First-principles data

crystal & symmetry & method & density of states N(E) averaged over approximately E$_{F}$ ± 0.2 eV [states/eV per atom] \\
\hline
NbCrAlC & P$\bar{6}$m2 & DFT-PBEsol & 0.654 \\